Crystal & Space group & Functional & Remark & Heat of formation [eV/atom] \\
\hline
MnPt5 & Cmmm & MS-B86bl & doubtful: it includes the strain energy of another functional's geometry & -0.3 \\